Calculated properties

* Na5Pu3O12 (P-6): r²SCAN (remark: the magnetic order is undecided) magnetic moment 0.25 Bohr magnetons per atom
* Na2CaZrF8 (I-4): PBE0 magnetic moment 0.00 Bohr magnetons per atom